DFT results

AlGa2P2As (Imm2), oxygen replacing phosphorus (O(P)) (next to 2 Al and 2 Ga), 1 out of 10 / MACE-MPA-0 (machine-learned potential) / substitution energy -1.95 eV
LaYO3 (R32), strontium replacing yttrium (Sr(Y)), 1 out of 6 / PET-OMat-S (machine-learned potential) / substitution energy 3.58 eV
GeSiCSn (R3m), bismuth replacing tin (Bi(Sn)), 1 out of 7 / r²SCAN (remark: doubtful: it includes the strain energy of another functional's geometry) / substitution energy 1.62 eV
Nb2WCN2 (P3m1), selenium replacing carbon (Se(C)), 1 out of 4 / PBE / substitution energy 3.57 eV
Co2Al5 (P63/mmc), zinc replacing aluminum (Zn(Al)) (next to 10 Al and 3 Co), 1 out of 20 / SCAN (remark: doubtful: it includes the strain energy of another functional's geometry) / substitution energy 0.55 eV
SnGeSiN4 (Pm), bismuth replacing germanium (Bi(Ge)) (site 2 of 2), 1 out of 4 / PBE+D3(BJ) (remark: doubtful: it includes the strain energy of another functional's geometry) / substitution energy 3.08 eV
ilmenite-type LiAsO3 (R-3), germanium replacing arsenic (Ge(As)), 1 out of 8 / MACE-MPA-0 (machine-learned potential) / substitution energy -0.42 eV
zinc-blende GaAs, silicon replacing arsenic (Si(As)), 1 out of 16 / PET-OMAD-S (machine-learned potential) / substitution energy 1.07 eV
Ge7Si5 (P3m1), Ga substituting for Si (site 4 of 5), 1 in 15 / PET-OMat-S (machine-learned potential) / substitution energy 0.20 eV
coesite (SiO2) (C2/c), Al substituting for Si (site 2 of 2), 1 in 8 / PBEsol / substitution energy 2.44 eV
TiN (P63/mmc), oxygen replacing nitrogen (O(N)), 1 out of 18 / LDA (remark: doubtful: it includes the strain energy of another functional's geometry) / substitution energy -1.98 eV
ZnSe2O5 (Pbcn), nitrogen replacing oxygen (N(O)) (site 1 of 3), 1 out of 20 / revPBE+D3(BJ) (remark: doubtful: it includes the strain energy of another functional's geometry) / substitution energy 3.56 eV
NbW2SnS8 (P-6m2), phosphorus replacing sulfur (P(S)) (site 2 of 4), 1 out of 24 / r2SCAN+rVV10 / substitution energy 2.23 eV
ordered TiS0.5Se0.75Te0.75 (P3m1), arsenic replacing tellurium (As(Te)) (site 3 of 3), 1 out of 9 / PBE+D3(BJ) / substitution energy 1.06 eV
BP (P3m1), carbon replacing phosphorus (C(P)) (site 1 of 2), 1 out of 18 / rev-vdW-DF2 / substitution energy 1.43 eV
GaSb (P3m1), silicon replacing gallium (Si(Ga)), 1 out of 18 / PBEsol (remark: doubtful) / substitution energy 1.00 eV
ordered GaSe0.5S0.5 (P3m1), cadmium replacing gallium (Cd(Ga)) (site 4 of 4), 1 out of 16 / PBE+D3 (remark: doubtful: it includes the strain energy of another functional's geometry) / substitution energy 0.93 eV
PdTe2 (Pa-3), phosphorus replacing tellurium (P(Te)), 1 out of 16 / rev-vdW-DF2 (remark: doubtful) / substitution energy 0.59 eV
wurtzite LiBr (P63mc), Na substituting for Li, 1 in 18 / PET-OMAD-S (machine-learned potential) / substitution energy 0.21 eV
GaAlNP (R3m), zinc replacing aluminum (Zn(Al)), 1 out of 7 / PET-OMat-S (machine-learned potential) / substitution energy 1.61 eV
fcc Cu, hafnium substitutional (Hf(Cu)), 1 out of 27 / revPBE (remark: doubtful: it includes the strain energy of another functional's geometry) / substitution energy 0.29 eV
Zr5C2N3 (R-3m), chlorine replacing carbon (Cl(C)), 1 out of 8 / LDA (remark: doubtful: it includes the strain energy of another functional's geometry) / substitution energy 0.99 eV
RuIrSi2 (P4/mmm), nickel replacing iridium (Ni(Ir)), 1 out of 8 / r²SCAN / substitution energy -0.35 eV
ordered Sn0.125Si0.875 (P-43m), bismuth replacing silicon (Bi(Si)) (next to 3 Si and 1 Sn), 1 out of 28 / BLYP (remark: doubtful: it includes the strain energy of another functional's geometry) / substitution energy 1.52 eV
CsICl2 (R-3m), Te substituting for I, 1 in 8 / PET-OMat-S+D3(BJ) (machine-learned potential) / substitution energy 1.32 eV
Ti3Ta2Si3 (Ama2), antimony replacing silicon (Sb(Si)) (site 3 of 3), 1 out of 12 / PBEsol / substitution energy 1.52 eV
ordered In0.5Ga0.5Se0.75Te0.25 (P3m1), silicon replacing gallium (Si(Ga)) (site 2 of 2), 1 out of 8 / LDA (remark: doubtful: it includes the strain energy of another functional's geometry) / substitution energy 1.44 eV
T2-MgAl2C2, lead replacing aluminum (Pb(Al)), 1 out of 12 / PBE+D3(BJ) (remark: doubtful: it includes the strain energy of another functional's geometry) / substitution energy 5.73 eV
In3AlAs3Bi (Amm2), selenium replacing bismuth (Se(Bi)), 1 out of 4 / LDA / substitution energy -1.29 eV
Zr4Ni2N (Fd-3m), Ti substituting for Zr (6-fold site), 1 in 16 / MACE-MPA-0 (machine-learned potential) / substitution energy 0.02 eV
ordered KAgSi0.5Ge0.5O3 (C2), zinc replacing silver (Zn(Ag)) (site 2 of 2), 1 out of 6 / PBEsol / substitution energy -0.53 eV
HfC (P63mc), P substituting for C (site 2 of 2), 1 in 16 / r2SCAN+D3(BJ)-ATM+SOC (remark: doubtful: it includes the strain energy of another functional's geometry) / substitution energy 0.29 eV